DFT results

4H-SiC [P63mc], C on Si's site next to N on C's site, 4H polytype, charge +1, Cs symmetry by r²SCAN -> mean separation of the defect's carbon atom from 3 neighbouring carbon atoms 1.533 Å, mean N–Si distance (defect N to 3 Si neighbours) 1.782 Å, total magnetic moment (spin contribution) 0 μ_B